Calculated properties

## reaction VCl4(g) + SiHCl3(g) → V(SiCl3)Cl3(g) + HCl(g)
ωB97M-V//ωB97X-D3(BJ) results
remark: not checked against measurements; spin-contaminated
activation enthalpy at 298 K (from separated reactants, doublet path): 175.6 kJ/mol

## one Ni adatom at the A step of Al(111), the step with a square microfacet
r²SCAN+rVV10 results
remark: this method missed its lab check on metal adatoms; the adatom is metastable, as it's lower once it enters or rearranges the surface
adsorption energy at the step's foot, from the free atom (negative if bound): -5.150 eV

## Ga2O3 in the amorphous phase, O atom (bonded to 3 Ga; 3.28 Å from the defect) at interstitial H (charge -1; as a hydroxyl; nearest metals Ga at 2.5 Å, Ga at 2.6 Å, Ga at 3.1 Å, Ga at 3.1 Å and Ga at 3.2 Å)
HSE06 on r²SCAN geometries results
remark: such values missed their lab check; a learned potential made the glass; metals trap two of the electrons; includes a lasting rearrangement of the glass
quadrupole coupling C_Q of ¹⁷O: 6.45 MHz

## the aqueous cleavage of the Si-N bond of Si(OPO(OH)2)(OH)2-NHSiH3 (a cluster model of nitride in phosphoric acid) by H2F3⁻, 3 further explicit waters, etchant at 1 mol/L, associative path
ωB97M-V/SMD//B3LYP-D4 results
remark: this method missed its lab check; ωB97M-V's Si-N barriers are far below those from measured etch rates
gas-phase electronic part of the Gibbs energy barrier at 25 °C: 34.6 kJ/mol
continuum solvation part of the Gibbs energy barrier at 25 °C: -18.2 kJ/mol
zero-point part of the Gibbs energy barrier at 25 °C: -0.6 kJ/mol
thermal enthalpy part of the Gibbs energy barrier at 25 °C: 0.1 kJ/mol
entropic (-TΔS) part of the Gibbs energy barrier at 25 °C: 1.5 kJ/mol

## the reaction HBr* → Br* + H* on Al-terminated Al3Ta(110) precovered with 7.2 Br per nm², 1.4 nm² cell
RPBE//rev-vdW-DF2 results
remark: the layer has a lower arrangement that the search missed; the surface itself rearranges; may include a further rebuilding of the surface; any barrier to entering the layer is left out; the saddle is mainly another motion than the bond's breaking
energy of the transition state relative to the gas-phase reactant: 0.95 eV

## OZn, Na–Cu defect pair (NaZn–CuZn), charge 0, spin 1, about Cs symmetry, nucleus: Na with 4 O at 2.17 to 2.25 Å, part of the defect, 3.17 Å from the atom with the most spin
DD-PBE0 on HSE06 geometries results
quadrupole coupling eQVzz/h of ²³Na: 1.67 MHz
net spin on the atom (in its Voronoi cell): 0.002 electrons

## 0.25 ML O(hcp)/Ru(0001)-(2×2), C atom (in C6H6, which has no bond to the surface; bonded to H and 2 C; one of 6 alike) of reacted (benzene)(1,3-cyclohexadiene)ruthenium (split into C6H8Ru (on O and Ru) and C6H6 (with no bond to the surface)), 0.99 nm⁻² coverage
r²SCAN ΔSCF on r²SCAN+rVV10 geometries results
remark: its lab check passed, but had no case like this; other products may be lower; a charge-transfer final state, so the main line may lie higher
core-level C 1s binding energy (from the Fermi level, calibrated to one measured line): 284.25 eV

## amorphous SiO2 with 4.1 OH per nm², Cl atom (in Cl3Nb; bonded to Nb; accepting an H bond from O; Cl-Nb 2.34 Å; one of 2 alike) of the adsorbed product of the step O-H* + O-NbCl4* → (O)2NbCl3* + HCl (earlier: NbCl5 binds at O-H and loses Cl as HCl), coverage 0.69 per nm²
r²SCAN on r²SCAN+rVV10 geometries results
remark: one small patch, and a learned potential made the glass; the surface is metastable, as it has a lower form; the product may have lower forms
Bader charge of Cl (ground state): -0.54 e
Bader charge of Cl (with the core hole, counting its charge): 0.10 e
adsorbate's gain of Bader electrons with the core hole (which overstates the charge transfer): 0.22
range of the initial-state Cl 2p3/2 shifts over the like atoms (highest less lowest): 0.35 eV

## the aqueous cleavage of the Si-O bond of Si(OSiH3)F2-OSiH3 (a cluster model of SiO2) by HF2⁻, 4 further explicit waters, etchant at 1 mol/L, associative path
PBE0-D3(BJ)/SMD//B3LYP-D4 results
remark: this method missed its lab check; in ωB97M-V/SMD it lies below a neighboring minimum, so is no barrier from that side
Gibbs energy of the first transition state relative to the separated reactants (Si-F forms, 25 °C): 31.9 kJ/mol
Gibbs energy of the third transition state relative to the separated reactants (H transfer, 25 °C): 1.3 kJ/mol

## initially clean amorphous Al2O3 after adsorption of 2.7 HBr/nm², surface area of 1.11 nm² per cell
r²SCAN+rVV10 results
remark: a rebuilt layer, which a real surface needn't reach; one patch of a glass that a learned potential made
shift of the vacuum level from the unmodified surface (against the potential deep in the slab): 0.04 eV

## rutile GeO2 (P42/mnm) with Si on 6.25% of the Ge sites (2.2×10²¹ cm⁻³), periodic array of neutral dopants, at the undoped r2SCAN lattice, no spin-orbit coupling
TASK on r²SCAN geometries results
remark: not checked against measurements
shift of the valence band edge on doping (aligned at the host's cores): 0.039 eV
spectral weight kept by the valence band edge: 99 %
share of the valence band edge on Si: 0.0 %
shift of the conduction band edge on doping (aligned at the host's cores): 0.051 eV
spectral weight kept by the conduction band edge: 99 %
share of the conduction band edge on Si: 1.5 %

## the reaction Si3H8* → SiH3SiH2* + SiH3* on Co/Si-terminated CoSi(100) precovered with 0.6 iPr-dad per nm², 1.56 nm² cell, iPr-dad: 1,4-diisopropyl-1,4-diazabutadiene
RPBE//rev-vdW-DF2 results
remark: the clean surface's value is doubtful; the clean surface's cell may differ in width
energy of the transition state less that on the clean surface, both relative to the gas: 0.26 eV

## monoclinic ZrO2 (P21/c), Ge on Zr's site next to interstitial O, charge +2, at a 3-fold site of O, C1 symmetry
HSE06 at r²SCAN's lattice results
bond length O-O (the shortest at the defect): 1.443 Å
bond length O-O (the 2nd shortest at the defect): 1.454 Å

## rutile O2Ti, Re dopant on a Ti site (ReTi), total spin moment of 3 μB in the 0 charge state and 4 μB in the -1 charge state
HSE06 results
remark: the spin is unsure; depends on the cell's size; such values missed their lab check
relaxation energy (charge 0, from the geometry of charge -1): 0.89 eV
Huang Rhys factor (charge 0, from the geometry of charge -1): 18
effective phonon energy (charge 0, along the 0/-1 configuration coordinate): 41 meV
effective phonon energy (charge -1, along the 0/-1 configuration coordinate): 38 meV

## bare (110) surface of RuAl, ordered monolayer of the carboxylic acid C11H5F17O2 (R-COOH → RCOO* + ½ H2, R = 1H,1H,2H,2H-perfluorodecyl)
BEEF-vdW on rev-vdW-DF2 geometries results
remark: this kind of calculation missed its lab check; r2SCAN+rVV10's magnetism here may be an artefact
packing density with the lowest energy per molecule (out of 2.28, 2.66 and 3.19): 2.66 molecules/nm²

## β-Si3N4 (P63/m), C on Si's site, net spin 0 μB at charge -2 and 1 μB at charge -3
HISS results
remark: one charge is never the lowest (negative U); one vibration describes it poorly; such values missed their lab check
Huang Rhys factor (charge -2, from the geometry of charge -3): 30
effective phonon energy (charge -2, along the -2/-3 configuration coordinate): 63 meV
effective phonon energy (charge -3, along the -2/-3 configuration coordinate): 57 meV
emission width at 0 K (hole capture at charge -3): 0.41 eV